According to r2SCAN shifted to the HSE06 gap, KGaMo2O8 (#15) has an onset of direct absorption at 1 per μm of 5.48 eV, a theoretical onset above band gap of 0.10 eV, an onset of direct absorption at 10 per μm of 5.63 eV, a direct absorption at 589 nm of 0.00 per μm and an efficiency of an ideal solar cell 0.5 μm thick by direct absorption of 0.0 %. According to r2SCAN+U+rVV10 shifted to the HSE06 gap, Na2MnBr2Cl2 (Cmmm) has an onset of direct absorption at 1 per μm of 5.49 eV, a theoretical onset above band gap of 0.91 eV, an onset of direct absorption at 10 per μm of 6.24 eV, a direct absorption at 589 nm of 0.00 per μm and an efficiency of an ideal solar cell 0.5 μm thick by direct absorption of 0.0 %.